{"formula": "Sr2Mg2Zn3", "sg": "C2/m", "xc": "r2SCAN", "free-carrier plasma energy without interband screening [eV]": 4.13, "smallest principal Drude plasma energy ħω_p [eV]": 3.42, "position of the lowest plasmon resonance [eV]": 9.75, "localized surface plasmon resonance quality factor −ε1/ε2 at 633 nm": 1.1, "solar absorptance of an opaque sample [%]": 29, "luminous transmittance of a 10 nm thick film [%]": 31}
{"formula": "AlTa4S8", "sg": "P63/mmc", "xc": "r2SCAN", "free-carrier plasma energy without interband screening [eV]": 2.58, "smallest principal Drude plasma energy ħω_p [eV]": 1.93, "position of the lowest plasmon resonance [eV]": 0.81, "transparency window width above the plasmon energy [eV]": 0.38, "solar absorptance of an opaque sample [%]": 69, "luminous transmittance of a 10 nm thick film [%]": 53}